DFT results

1. a-InGaZnO4 cooled at a rate of 3 × 10¹² K/s, O atom (neighbours Ga at 1.82 Å (which has 4 O), Zn at 1.97 Å (3 O), Zn at 2.02 Å (5 O); 2.73 Å from the defect) at an O vacancy holding one H (charge +1; as H on metal; the missing O was bonded to 1 In, 1 Ga and 1 Zn; nearest metals In at 1.7 Å, Ga at 2.1 Å, Zn at 2.2 Å, Zn at 2.8 Å and Ga at 3.0 Å): r2SCAN ΔSCF (remark: not checked against measurements; a learned potential made the glass; without the cell's charged background, about 0.2 eV higher per unit of positive charge) O 1s core-level binding energy shift relative to the O average in the defect-free film -0.19 eV